Computed values

Q: What does r2SCAN+rVV10 give for an I atom (in H2ISi; bonded to Si) of reacted SiH2I2 (split into FH2ISi (with F from the slab, with no bond to the surface) and I (on Si)) on Si(100)-(2×1), with one F on each dimer atom (coverage 0.85 per nm²) (remark: other products may be lower)?
A: The bond length I-Si is 2.43 Å and the height above the adsorbate-free surface's top heavy atom is 1.6 Å.